Task: estimate the HISS result for a single Cl-for-O substitution in an amorphous InGaZnO4 model obtained by cooling at 270 K ps⁻¹ (O site originally coordinated by Ga (1.82 Å) and two In (2.14 and 2.32 Å)) (remark: a learned potential made the glass; not checked against measurements; one site in one model; one of its charges may have a lower form; includes a lasting rearrangement of the glass).
Answer: (-/+) charge transition level below the CBM -0.28 eV

Q: What does r2SCAN give for interstitial O2 in amorphous In-Ga-O (In:Ga = 1:5) (void-adjacent site where it sits as triplet O2 in charge state 0, neither O bonded to a metal) (remark: a learned potential made the glass; not checked against measurements, and a related check on crystals missed; one site in one model)?
A: The (2-/0) charge transition level below the CBM is 0.73 eV, the (-/0) charge transition level below the CBM is 0.95 eV and the (2-/-) charge transition level below the CBM is 0.51 eV.

Q: What does HISS give for substitutional N on the O site in amorphous In-Zn-O (In:Zn = 5:1) (O site, originally CN = 3 with r(O–In) = 2.05, 2.09, 2.09 Å) (remark: a learned potential made the glass; not checked against measurements, and a related check on crystals missed; a single hole may be bound too weakly; one site in one model; may include the glass's own relaxation; includes a lasting rearrangement of the glass)?
A: The (0/+) charge transition level below the CBM is 0.71 eV, the (-/0) charge transition level below the CBM is 0.95 eV, the (0/+) charge transition level above the VBM is 1.92 eV and the (-/0) charge transition level above the VBM is 1.68 eV.

Q: What does DD-PBE0 give for amorphous indium gallium oxide (In:Ga = 1:1 in atomic ratio) with interstitial oxygen (where, in charge state 0, a peroxide bond joins an O lying 1.94 Å from Ga and 2.27 Å from In to an O lying 1.89 and 2.07 Å from two Ga atoms) (remark: a learned potential made the glass; not checked against measurements, and a related check on crystals missed; a single hole may be bound too weakly; one site in one model)?
A: The (-/0) charge transition level below the CBM is 0.54 eV, the (2-/-) charge transition level below the CBM is 1.51 eV, the (-/0) charge transition level above the VBM is 3.03 eV and the (2-/-) charge transition level above the VBM is 2.07 eV.

Task: estimate the r²SCAN+rVV10+SOC result for Zn on B's site beside an adatom of H in free-standing monolayer h-BN (remark: the conduction band edge is a weakly bound state; such values missed their lab check).
Answer: (0/+) charge transition level below the CBM 5.71 eV, (-/0) charge transition level below the CBM 1.60 eV and (2-/-) charge transition level below the CBM -0.28 eV

Q: What does DD-RSH-CAM give for the P interstitial in disilicon dinitride oxide in Cmc2_1, orthorhombic (remark: a lower state may be missing; the host's gap may be too wide; this method missed its lab check)?
A: The (3-/-) charge transition level below the CBM is 1.77 eV.

Q: What does DD-PBE0 give for interstitial H in amorphous In-Si oxide (In:Si = 5:1) (155-atom sample no. 6) (remark: a learned potential made the glass; not checked against measurements)?
A: The thermodynamic transition level (+1/-1) below E_C (most favorable site per charge state, only hydride configurations at q = -1) is -0.73 eV and the depth of the thermodynamic transition level ε(+1/-1) below the CBM, using the most stable site for each charge is -0.17 eV.

Q: What does HSE06 (relaxed in HSE06) give for O interstitial in 3:1:1 (In:Ga:Zn) amorphous In-Ga-Zn oxide (where, in charge state 0, a peroxide bond joins an O lying 1.99 Å from Zn and 2.18 Å from In to an O lying 2.15, 2.24 and 2.64 Å from three In atoms) (remark: a learned potential made the glass; not checked against measurements, and a related check on crystals missed; one site in one model)?
A: The (-/0) charge transition level below the CBM is -0.01 eV and the (-/0) charge transition level above the VBM is 2.25 eV.

Q: What does DD-RSH-CAM give for Al incorporated on the Mo sublattice in 3R-molybdenum disulphide in R3m, rhombohedral (remark: a charge may not be stable; this method missed its lab check)?
A: The (3-/2-) charge transition level below the CBM is 0.14 eV.

Task: estimate the r2SCAN result for H interstitial in 3:1:2 (In:Si:Zn) amorphous In-Si-Zn oxide (average over sites) (remark: a learned potential made the glass; not checked against measurements; the RPA puts such levels lower in energy).
Answer: depth of the (+1/-1) level below the conduction band edge with only the hydride included in charge state -1 -0.95 eV

Q: What does r2SCAN give for amorphous tin zinc oxide (Sn:Zn = 1:1 in atomic ratio) with interstitial hydrogen (sample-averaged) (remark: a learned potential made the glass; not checked against measurements; the RPA puts such levels lower in energy; some of its traps are shallow in r2SCAN, and may ionise in a larger cell)?
A: The depth of the thermodynamic transition level ε(+1/-1) below the CBM, using the most stable site for each charge is -0.77 eV.

Q: What does DD-PBE0 give for interstitial O in amorphous In-Ga-Zn oxide (In:Ga:Zn = 1:3:2) (at a site where it rests at charge 0 as a peroxide ion, with O bonded to Ga at 1.88 Å, Zn at 2.05 Å, and O bonded to Zn at 2.13 Å, In at 2.21 Å) (remark: a learned potential made the glass; not checked against measurements, and a related check on crystals missed; one site in one model; includes a lasting rearrangement of the glass)?
A: The (2-/0) charge transition level below the CBM is 1.59 eV and the (2-/0) charge transition level above the VBM is 2.37 eV.

Task: estimate the HSE06 result for an O vacancy in amorphous In2O3 (in cells of 150 atoms) (average of 8 O sites with 4 nearest-neighbor In) (remark: a learned potential made the glass; not checked against measurements; the RPA puts such levels lower in energy; leaves out sites that trap nothing; some of its traps are shallow in r2SCAN, and may ionise in a larger cell).
Answer: (0/2+) charge transition level below the CBM -1.11 eV and thermodynamic transition level ε(+2/0) measured downwards from the CBM, after any downhill hop in each charge state -1.13 eV

Task: estimate the HSE06 (relaxed in HSE06) result for substitutional F on the O site in amorphous Ga-Zn-O (Ga:Zn = 1:1) (O site originally coordinated by two Ga at 1.85 and 1.89 Å and two Zn at 2.12 and 2.25 Å) (remark: a learned potential made the glass; not checked against measurements; one site in one model).
Answer: (-/+) charge transition level below the CBM -0.20 eV

Q: What does HISS give for substitutional N at the O site in a-InGaZnO with In:Ga:Zn = 2:3:1 (oxygen site, original nearest neighbors: Ga 1.98 Å, In 2.14 Å, In 2.20 Å, In 2.28 Å) (remark: a learned potential made the glass; not checked against measurements, and a related check on crystals missed; one site in one model)?
A: The (-/+) charge transition level below the CBM is 0.87 eV and the (-/+) charge transition level above the VBM is 2.55 eV.

Task: estimate the HSE06 result for interstitial H in amorphous In-Al-Zn oxide (In:Al:Zn = 3:1:2) (mean over sites) (remark: a learned potential made the glass; not checked against measurements; the RPA puts such levels lower in energy).
Answer: depth of the (+1/-1) level below the conduction band edge with only the hydride included in charge state -1 -0.91 eV

Task: estimate the HSE06 (relaxed in HSE06) result for O interstitial in 4:1:1 (In:Ga:Zn) amorphous In-Ga-Zn oxide (at a site where it rests at charge 0 as a peroxide ion, with O bonded to Zn at 2.08 Å, In at 2.16 Å, and O bonded to In at 2.18 Å, In at 2.31 Å, Zn at 2.36 Å) (remark: a learned potential made the glass; not checked against measurements, and a related check on crystals missed; the RPA puts such levels lower in energy; one site in one model).
Answer: (2-/0) charge transition level below the CBM 0.59 eV

Q: What does DD-PBE0 give for self-trapped holes (a peroxide at charge +2) in amorphous Ga-Zn oxide (Ga:Zn = 1:5) (on atoms within a few Å of an O site at the top of the valence band, originally bonded to Ga at 1.89 Å, Zn at 2.02 Å, Zn at 2.08 Å, Zn at 2.16 Å) (remark: a learned potential made the glass; not checked against measurements, and a related check on crystals missed; a single hole may be bound too weakly; one site in one model; includes a lasting rearrangement of the glass; a lower form of another sort isn't counted)?
A: The (+/2+) charge transition level below the CBM is 1.01 eV, the (0/+) charge transition level below the CBM is 2.87 eV, the (+/2+) charge transition level above the VBM is 2.62 eV and the (0/+) charge transition level above the VBM is 0.76 eV.

Task: estimate the HSE06 (relaxed in HSE06) result for amorphous indium silicon oxide (In:Si = 14:1 in atomic ratio) with interstitial hydrogen (average over sites) (remark: a learned potential made the glass; not checked against measurements; the RPA puts such levels lower in energy).
Answer: depth of the (+1/-1) level below the conduction band edge with only the hydride included in charge state -1 -1.39 eV

Q: What does r2SCAN give for N on O's site in amorphous In-Zn oxide (In:Zn = 1:2) (at an O site originally bonded to Zn at 2.00 Å, In at 2.08 Å, Zn at 2.09 Å, In at 2.09 Å) (remark: a learned potential made the glass; not checked against measurements, and a related check on crystals missed; a single hole may be bound too weakly; one site in one model; may include the glass's own relaxation; includes a lasting rearrangement of the glass)?
A: The (0/+) charge transition level below the CBM is -0.25 eV and the (0/+) charge transition level above the VBM is 1.24 eV.